Cu2Sc2STe3 (C2, monoclinic), (100)-plane biaxial strain: +1.5%
functional: PBEsol
strain energy per atom: 2.892 meV atom⁻¹
average in-plane stress (σ_xx + σ_yy)/2 (tensile > 0): 1.358 GPa

chalcopyrite CuGaTe2 (I-42d), +1.5% uniaxial strain along [110]
functional: MACE-MPA-0+D3(BJ) (machine-learned potential)
strain energy per atom: 1.215 meV atom⁻¹
axial stress under uniaxial loading (tensile positive): 0.952 GPa

CaCl2-type platinum dioxide, under uniaxial strain of -4.5% in the [001] direction
functional: AM05
strain energy per atom: 23.75 meV atom⁻¹
axial stress under uniaxial loading (tensile positive): -15.02 GPa

BeZnSTe (R3m, rhombohedral), under uniaxial strain of +1.6% in the [0001] direction, other dimensions fixed
functional: LDA
strain energy per atom: 2.302 meV atom⁻¹
axial stress under uniaxial loading (tensile positive): 2.338 GPa

t-selenium, (10-10)-plane biaxial strain: -3%
functional: rev-vdW-DF2
strain energy per atom: 8.587 meV atom⁻¹
average in-plane stress (σ_xx + σ_yy)/2 (tensile > 0): -1.724 GPa

lead metasilicate (PbSiO3) (Pm-3m, cubic), (001)-plane biaxial strain: -3%
functional: PBEsol
strain energy per atom: 17.66 meV atom⁻¹
average in-plane stress (σ_xx + σ_yy)/2 (tensile > 0): -9.763 GPa

Sc2AlN3 (I4/mmm, tetragonal), under uniaxial strain of +0.75% in the [001] direction
functional: r2SCAN
strain energy per atom: 0.561 meV atom⁻¹
axial stress under uniaxial loading (tensile positive): 2.439 GPa

cuprous oxide (Cu2O) (Pn-3m, cubic), (110)-plane biaxial strain: +1%
functional: PET-OMAD-S+D3(BJ) (machine-learned potential)
strain energy per atom: 0.206 meV atom⁻¹
average in-plane stress (σ_xx + σ_yy)/2 (tensile > 0): -0.168 GPa

Sn4GeTe5 (I4, tetragonal), under +1.12% shear between [100] and [001]
functional: PBEsol
strain energy per atom: 0.134 meV atom⁻¹
stress in shear: 0.130 GPa

Cu5In (C2/m), -3% biaxial strain in the (001) plane
functional: PET-OMat-S (machine-learned potential)
strain energy per atom: 17.62 meV atom⁻¹
average in-plane stress (σ_xx + σ_yy)/2 (tensile > 0): -7.565 GPa

In2Al2As3Sb (R3m, rhombohedral), under uniaxial strain of +3% in the [1-100] direction, other dimensions fixed
functional: SG4
strain energy per atom: 6.558 meV atom⁻¹
axial stress under uniaxial loading (tensile positive): 2.693 GPa

Al5As2Sb3 (R-3m, rhombohedral), (11-20)-plane biaxial strain: -3%
functional: optB86b-vdW
remark: doubtful
strain energy per atom: 13.83 meV atom⁻¹

Hf2SnSSe5 (P3m1), +2.4% uniaxial strain along [11-20], other dimensions held
functional: rev-vdW-DF2
strain energy per atom: 5.130 meV atom⁻¹
axial stress under uniaxial loading (tensile positive): 2.625 GPa

tetragonal zircon BiVO4 (I41/amd), +0.8% biaxial strain in the (001) plane
functional: revTPSS
strain energy per atom: 0.817 meV atom⁻¹
average in-plane stress (σ_xx + σ_yy)/2 (tensile > 0): 1.441 GPa

NbRh2Al3 (P4/mmm, tetragonal), under biaxial strain of +2% in the (001) plane, other dimensions fixed
functional: PET-OMat-S (machine-learned potential)
strain energy per atom: 13.20 meV atom⁻¹
average in-plane stress (σ_xx + σ_yy)/2 (tensile > 0): 6.878 GPa

Zn2Cd4SeTe5 (P3m1, trigonal), under biaxial strain of +3% in the (0001) plane, other dimensions fixed
functional: BEEF-vdW
strain energy per atom: 13.17 meV atom⁻¹
average in-plane stress (σ_xx + σ_yy)/2 (tensile > 0): 2.124 GPa

wurtzite MgTe (P63mc), +4.5% shear strain between [11-20] and [0001]
functional: PBEsol
strain energy per atom: 2.072 meV atom⁻¹
stress in shear: 0.442 GPa

rock salt gallium nitride, under uniaxial strain of +2% in the [001] direction
functional: GFN1-xTB (tight binding)
strain energy per atom: 2.341 meV atom⁻¹
axial stress under uniaxial loading (tensile positive): 3.312 GPa

In2Ga2As3Sb (P3m1, trigonal), (0001)-plane biaxial strain: +1%
functional: r2SCAN
strain energy per atom: 2.049 meV atom⁻¹
average in-plane stress (σ_xx + σ_yy)/2 (tensile > 0): 1.187 GPa

BeLiVO4 (I-4, tetragonal), (100)-plane biaxial strain: +0.75%
functional: r2SCAN
strain energy per atom: 0.494 meV atom⁻¹
average in-plane stress (σ_xx + σ_yy)/2 (tensile > 0): 0.956 GPa

spinel zinc gallate (Fd-3m, cubic), under uniaxial strain of -1.5% in the [110] direction
functional: SevenNet-0+D3(BJ) (machine-learned potential)
strain energy per atom: 1.381 meV atom⁻¹
axial stress under uniaxial loading (tensile positive): -2.797 GPa

Ca2SnO4 (Pbam), +3% biaxial strain in the (001) plane
functional: AM05
strain energy per atom: 17.26 meV atom⁻¹
average in-plane stress (σ_xx + σ_yy)/2 (tensile > 0): 6.665 GPa

SrO3 (Aea2, orthorhombic), under +1.5% shear between [100] and [010]
functional: PBEsol
strain energy per atom: 0.313 meV atom⁻¹
stress in shear: 0.476 GPa

Cs2PoBrCl5 (I4mm, tetragonal), under biaxial strain of +3% in the (100) plane, other dimensions fixed
functional: r2SCAN
strain energy per atom: 4.524 meV atom⁻¹
average in-plane stress (σ_xx + σ_yy)/2 (tensile > 0): 0.634 GPa

magnesium boron nitride (Mg3BN3) (P4/mmm, tetragonal), under uniaxial strain of +2.4% in the [110] direction, other dimensions fixed
functional: rSCAN
strain energy per atom: 3.383 meV atom⁻¹
axial stress under uniaxial loading (tensile positive): 4.400 GPa

beta-mercury sulfide, under uniaxial strain of -1% in the [001] direction
functional: r2SCAN
strain energy per atom: 0.147 meV atom⁻¹
axial stress under uniaxial loading (tensile positive): -0.190 GPa

AlB2N3 (P63mc, hexagonal), (0001)-plane biaxial strain: -1.5%
functional: r2SCAN
strain energy per atom: 8.110 meV atom⁻¹
average in-plane stress (σ_xx + σ_yy)/2 (tensile > 0): -11.44 GPa

Hf2Ti2O (P4/mmm), +1% uniaxial strain along [110]
functional: PET-OMAD-S (machine-learned potential)
strain energy per atom: 0.909 meV atom⁻¹
axial stress under uniaxial loading (tensile positive): 1.802 GPa

Cd2Zn3SSe4 (R3m), -1.5% biaxial strain in the (11-20) plane
functional: Stillinger-Weber (force field)
strain energy per atom: 4.211 meV atom⁻¹
average in-plane stress (σ_xx + σ_yy)/2 (tensile > 0): -1.881 GPa

LaCoNiP2 (I-4m2, tetragonal), (001)-plane biaxial strain: -1%
functional: PET-OMat-S (machine-learned potential)
strain energy per atom: 1.374 meV atom⁻¹
average in-plane stress (σ_xx + σ_yy)/2 (tensile > 0): -1.370 GPa

scheelite scandium vanadate, (001)-plane biaxial strain: -1.5%
functional: vdW-DF2
strain energy per atom: 4.631 meV atom⁻¹
average in-plane stress (σ_xx + σ_yy)/2 (tensile > 0): -4.542 GPa

Al2GaB2P5 (Cm, monoclinic), under uniaxial strain of +4.5% in the [010] direction
functional: vdW-DF3-opt1
strain energy per atom: 16.30 meV atom⁻¹
axial stress under uniaxial loading (tensile positive): 6.837 GPa